r²SCAN+rVV10 predicts that Mo(100) slab, initially bare, with Br surface coverage of 10.1 atoms per square nanometre (surface unit cell of 0.79 nm²) (remark: r2SCAN+rVV10's magnetism here may be an artefact; this method missed its lab check on level shifts) has a work function of 4.77 eV and a change in work function from the unmodified surface of 0.62 eV.
rev-vdW-DF2//r²SCAN+rVV10 predicts that initially bare VN(100), after replacing 3.0 N per nm² by 3 Cl each (surface unit cell of 0.67 nm²) (remark: a rebuilt layer, which a real surface needn't reach; its electronic state is in doubt) has a work function of 5.25 eV and a change in work function from the unmodified surface of 1.21 eV.
RPBE on rescaled r²SCAN geometries gives a freestanding (101) thin film (t = 1.13 nm) of Al3Ti (I4/mmm, #139) (D0₂₂ phase, N = 13 layers, Al-terminated both sides, cut at 0.87 Å above the next Al layer) (remark: this method missed its lab check on elements' work functions) a work function of 3.98 eV.
rev-vdW-DF2 predicts that a NH2 adlayer on Al-terminated tetragonal D0₂₃ ZrAl3(110) (1.47 nm² surface supercell) (remark: the surface itself rearranges; lies above a mixture of thinner and denser layers in rev-vdW-DF2) has a work function (8.2 per nm²) of 2.27 eV and a mean Bader charge per adsorbate (8.2 per nm²) of -0.93 e.
RPBE on rescaled r²SCAN geometries predicts that a freestanding (0001) thin film (t = 0.72 nm) of TaN (P-6m2, #187) (ordered array of 6.7 hydrogen adatoms per nm² on the upper face of 5 atomic layers ending in tantalum on both sides) (remark: this method missed its lab check on elements' work functions) has a work function (mean of the top and bottom faces) of 4.81 eV.
r²SCAN+rVV10 gives Ir(100) slab, initially bare, with F surface coverage of 20.4 atoms per square nanometre (surface unit cell of 1.18 nm²) (remark: a rebuilt layer, which a real surface needn't reach; this method missed its lab check on level shifts) a work function of 7.90 eV and a change in work function from the unmodified surface of 2.16 eV.
PBEsol on rescaled r²SCAN geometries gives a free-standing 1.18 nm thick (100) film of ScAl (Pm-3m) (7 atomic layers, both faces Al-terminated) (remark: this method missed its lab check on elements' work functions) a work function of 3.85 eV.
RPBE on rescaled r²SCAN geometries gives a free-standing [10-10] NW (diameter 1.05 nm) of Re (P63/mmc, #194) (28 atoms/cell) (remark: this method missed its lab check on elements' work functions) a work function of 4.31 eV.
rev-vdW-DF2 predicts that an adlayer of C2H5 on Al/Cu-terminated η2-CuAl(001) (axes b < c < a) (1.23 nm² cell) has a work function (0.8 per nm²) of 4.14 eV, a mean Bader charge per adsorbate (0.8 per nm²) of -0.72 e, a work function (2.4 per nm²) of 4.31 eV, a mean Bader charge per adsorbate (2.4 per nm²) of -0.71 e, a work function (3.2 per nm²) of 4.39 eV and a mean Bader charge per adsorbate (3.2 per nm²) of -0.70 e.
r²SCAN+rVV10 gives Ag(111) slab, initially bare, with O surface coverage of 13.9 atoms per square nanometre (surface unit cell of 0.86 nm²) (remark: a rebuilt layer, which a real surface needn't reach; this method missed its lab check on level shifts) a work function of 5.33 eV and a change in work function from the unmodified surface of 0.82 eV.
RPBE//r²SCAN+rVV10 gives ZrN (100) surface, bare before adsorption, with 4.8 × 10¹⁴ O atoms/cm² adsorbed (surface unit cell of 0.84 nm²) (remark: a rebuilt layer, which a real surface needn't reach) a work function of 3.55 eV and a change in work function from the unmodified surface of 1.42 eV.
PBEsol on rescaled r²SCAN geometries predicts that a freestanding (0001) thin film (t = 1.32 nm) of NbSi2 (P6222, #180) (thickness of 6 atomic planes) (remark: this method missed its lab check on elements' work functions) has a work function of 4.10 eV.
rev-vdW-DF2 gives an adlayer of atomic Ni on Ni/Si-terminated NiSi(010) (axes b < a < c) (1.16 nm² surface supercell) (remark: the surface itself rearranges; at best metastable in rev-vdW-DF2; lies above a mixture of thinner and denser layers in rev-vdW-DF2) a work function (10.4 per nm²) of 4.83 eV and a mean Bader charge per adsorbate (10.4 per nm²) of -0.24 e.
r2SCAN meta-GGA predicts that a free-standing [0001] NW (diameter 0.98 nm) of Al3Ir (P63/mmc, #194) (modeled as a periodic Al28Ir10 cell of 38 atoms) (remark: this method missed its lab check on elements' work functions; partly reconstructed from the ideal cut; magnetic here, unlike the bulk, perhaps spuriously) has a work function of 4.42 eV.
RPBE on rescaled r²SCAN geometries predicts that a free-standing 0.45 nm diameter [001] nanowire of TiSi2 (Cmcm) (4 atoms per repeat, as TiSi3) (remark: this method missed its lab check on elements' work functions; partly reconstructed from the ideal cut) has a work function of 4.07 eV.
RPBE//r²SCAN+rVV10 gives Rh(100) slab, initially bare, with H surface coverage of 10.5 atoms per square nanometre (surface unit cell of 1.15 nm²) (remark: r2SCAN+rVV10 missed its lab check on level shifts; r2SCAN+rVV10's magnetism here may be an artefact) a work function of 5.36 eV and a change in work function from the unmodified surface of 0.44 eV.
rev-vdW-DF2 gives an adlayer of CH2CHCH2 on Al-terminated NiAl(100) (1.0 nm² cell) a work function (1.0 per nm²) of 4.30 eV, a mean Bader charge per adsorbate (1.0 per nm²) of -1.95 e, a work function (2.0 per nm²) of 4.38 eV, a mean Bader charge per adsorbate (2.0 per nm²) of -1.93 e, a work function (3.0 per nm²) of 4.43 eV and a mean Bader charge per adsorbate (3.0 per nm²) of -1.91 e.
rev-vdW-DF2 gives O overlayer of adatoms on Al-terminated Ni2Al3(10-11) (1.21 nm² surface supercell) (remark: the surface itself rearranges; may be far too high, as forms that rebuild the surface were set aside) a work function (13.2 per nm²) of 4.93 eV, a mean Bader charge per adsorbate (13.2 per nm²) of -1.70 e, a work function (15.7 per nm²) of 4.74 eV and a mean Bader charge per adsorbate (15.7 per nm²) of -1.67 e.
rev-vdW-DF2//r²SCAN+rVV10 predicts that initially bare NbN(100) after substitution of 1.3 N/nm² by O (surface unit cell of 0.78 nm²) (remark: a rebuilt layer, which a real surface needn't reach) has a work function of 4.23 eV and a change in work function from the unmodified surface of 0.67 eV.